MnHfCl6 (P-31c) by Boltzmann equation in r2SCAN+U+rVV10 (remark: without scattering by spins) => lattice thermal conductivity in r2SCAN+U with dispersion forces at 300 K in the worst direction 0.59 W/(m K), ratio of the lattice thermal conductivity in r2SCAN+U with dispersion forces at 300 K in the best direction to that in the worst 2.97, mean lattice thermal conductivity in r2SCAN+U with dispersion forces at 300 K 1.37 W/(m K)
V4MgCu3O14 (P1) by Boltzmann equation in r2SCAN+U+rVV10 (remark: without scattering by spins) => lattice thermal conductivity in r2SCAN+U with dispersion forces at 300 K in the worst direction 0.73 W/(m K), ratio of the best direction's lattice thermal conductivity to the worst's at 300 K by the Boltzmann equation in r2SCAN+U 1.96, mean lattice thermal conductivity at 300 K by the Boltzmann equation in r2SCAN+U 1.17 W/(m K)
Cu2MgP2O8 (P1) by Boltzmann equation in r2SCAN+U+rVV10 (remark: without scattering by spins) => lattice thermal conductivity in r2SCAN+U with dispersion forces at 300 K in the worst direction 4.63 W/(m K), ratio of the lattice thermal conductivity in r2SCAN+U with dispersion forces at 300 K in the best direction to that in the worst 1.83, mean lattice thermal conductivity in r2SCAN+U with dispersion forces at 300 K 6.69 W/(m K)